Simulation summary

Compound, Space group, System, Functional, Remark, Result
monoclinic InRb6P3S14, "C2/c, monoclinic", "Cl replacing S (Cl_S), Wyckoff site 8f, x = 0.07, y = 0.05, z = 0.35, optimal growth conditions for forming this defect", r2SCAN+rVV10 with HSE06 band edges, -, formation energy with Fermi level in mid gap 1.47 eV
beta-Ga2O3, "C2/m, monoclinic", N replacing O complexed with the H interstitial (N_O–H_i), PBE0, -, transition level above valence band (+3/+2) 1.28 eV; transition level above valence band (+2/0) 1.55 eV
La(H2PO2)3, P-1, "(101) surface, ending in H (out of H2O) over PO, H, H, H, HO (out of H2O) and PO", r²SCAN, -, surface energy 0.15 J/m²
ScNiPtCu, Pmmm, "(001) surface, ending in PtCu over ScNi", r²SCAN, -, work function 4.62 eV
Cd2BeO3, Cmc21, "(110) surface, ending in O over Cd, from the bulk band edges", r²SCAN, -, electron affinity 4.40 eV
MgO, -, vacancy on the Mg sublattice (V_Mg), r2SCAN with HSE06 band edges, further charges may be stable, emission width at 300 K (electron capture at charge -1) 0.73 eV
YSc5N6, C2/m, "interstitial N, in the growth that favours it most", r2SCAN with HSE06 band edges, further charges may be stable, formation energy with Fermi level at valence band top (charge +3) 3.62 eV; formation energy with Fermi level at valence band top (charge +2) 3.60 eV; formation energy with Fermi level at valence band top (charge +1) 3.68 eV; formation energy with Fermi level at valence band top (charge 0) 4.21 eV; formation energy with Fermi level at valence band top (charge -1) 4.58 eV
monoclinic AsS2, "P2_1, monoclinic", small hole polaron, r2SCAN+rVV10, no self-trapped carrier was found, trapping energy 0.00 eV
MgHgSe2, P-4m2, Se on Hg's site, HSE06, -, transition level above valence band (+2/+1) 0.38 eV; transition level below conduction band (+2/+1) 1.13 eV; transition level above valence band (+1/0) 0.51 eV; transition level below conduction band (+1/0) 1.00 eV; transition level above valence band (0/-2) 1.50 eV; transition level below conduction band (0/-2) 0.01 eV
monoclinic Mo2MgO7, "P2_1/c, monoclinic", "(001)-oriented surface, terminated by O over a half-occupied layer of O and Mo", r²SCAN, -, filled surface states above valence top 0.22 eV; tensile surface stress averaged over directions 0.7 N/m
Bi6Cr2O15, Ccc2, "neutral Cr vacancy, Cr-rich", r²SCAN, -, defect formation energy 9.82 eV
stannite SnZnCu2Se4, -, Sn on the Zn site (Sn_Zn), r2SCAN with HSE06 band edges, further charges may be stable, transition level above valence band (+2/+1) 0.35 eV; transition level below conduction band (+2/+1) 0.26 eV
monoclinic AgSCN, "C2/c, monoclinic", "(11-1)-oriented surface, terminated by S over AgC, from the bulk band edges", HSE06, -, electron affinity 2.78 eV
CdZn3Te4, P-43m, interstitial Zn, r2SCAN+rVV10 with HSE06 band edges, -, transition level above valence band (+2/+1) 1.16 eV; transition level below conduction band (+2/+1) 0.89 eV; transition level above valence band (+1/0) 1.46 eV; transition level below conduction band (+1/0) 0.58 eV
Y4Al2O9, P21/c, "(001) surface, ending in O over O and Y", r²SCAN, -, surface energy 1.75 J/m²
monoclinic Sr2SiTe2S2, "P2_1/m, monoclinic", "(10-4)-oriented surface, terminated by Sr0.5Te0.5 (out of Sr2SiTe2S2) over a half-occupied layer of Sr2SiTe2S2, Sr1.5SiTe1.5S2 (out of Sr2SiTe2S2) and Sr2SiTe2S2", r2SCAN+rVV10, -, surface energy 0.51 J/m²
tetragonal ordered Mg0.25Zn0.75Se, "I-42m, tetragonal", -, r²SCAN, -, energy of formation -0.99 eV per atom
orthorhombic Fe2Ca2O5, "Pnma, orthorhombic", "neutral vacancy on the O sublattice (V_O), Wyckoff position 4c at (0.4, 0.25, 0.87), O-rich limit", r2SCAN+U, -, defect formation energy 4.36 eV
La2CuAuAl6, P4mm, "(001) surface, ending in La over Al", r²SCAN, -, work function 2.55 eV
orthorhombic TaO2Br, "Cmcm, orthorhombic", -, r2SCAN+rVV10, -, exfoliation energy 16.0 meV/Å²; exfoliation energy 28 meV/atom; layer ionisation energy 7.38 eV
trigonal BaBPO5, "P3_221, trigonal", "vacancy on the O sublattice (V_O), 3b: 0.96, 0, 1/6", HSE06, further charges may be stable, transition level above valence band (+2/0) 3.65 eV; transition level below conduction band (+2/0) 3.88 eV
orthorhombic SnAu2SrS4, "I222, orthorhombic", "(011)-oriented surface, terminated by a half-occupied layer of Sr over S, from the bulk band edges", r2SCAN+rVV10, -, electron affinity 3.47 eV
Sr3AlAs3, Cmce, "C on As's site, site 8f at 0 0.21 0.4, in the growth that favours it most", r2SCAN+rVV10 with HSE06 band edges, -, formation energy with Fermi level at valence band top (charge +2) 2.15 eV; formation energy with Fermi level at valence band top (charge +1) 2.24 eV; formation energy with Fermi level at valence band top (charge 0) 2.12 eV; formation energy with Fermi level at valence band top (charge -1) 2.56 eV
monoclinic ZnAg2SiS4, "Pc, monoclinic", "neutral vacancy on the Zn sublattice (V_Zn), Zn-rich limit", r²SCAN, -, defect formation energy 3.59 eV
Zr4GaSi, I422, "(110) surface, ending in Zr over GaSi", r²SCAN, -, work function 3.18 eV
Ti2SnO6, P-31m, Ti on Sn's site, HSE06, further charges may be stable, transition level above valence band (+4/0) 1.00 eV; transition level below conduction band (+4/0) 2.47 eV
galena (PbS), -, native Pb interstitial (Pb_i), r2SCAN+rVV10 with HSE06 band edges, further charges may be stable, transition level above valence band (+2/0) 0.74 eV; transition level below conduction band (+2/0) 0.06 eV
rhombohedral CrInSr3O6, "R-3c, rhombohedral", "neutral vacancy on the In sublattice (V_In), In-rich limit", r2SCAN+U, -, defect formation energy 4.20 eV
monoclinic Al4SrO7, "C2/c, monoclinic", "(110)-oriented surface, terminated by AlO over O", r²SCAN, -, filled surface states above valence top 0.62 eV; empty surface states below conduction bottom 0.48 eV; tensile surface stress averaged over directions 0.2 N/m
orthorhombic HfSe3, "Cmcm, orthorhombic", "(130)-oriented surface, terminated by Se over Se and HfSe, from the bulk band edges", HSE06, -, electron affinity 4.73 eV
monoclinic ordered In0.25Al0.75N, "Cm, monoclinic", "(10-1)-oriented surface, terminated by InAlN2 over N, from the bulk band edges", HSE06, -, ionization potential 5.41 eV
monoclinic BiSb3S6, "P2_1/m, monoclinic", "(100)-oriented surface, terminated by Sb over 2 S, Sb and S, from the bulk band edges", HSE06, -, ionization potential 5.39 eV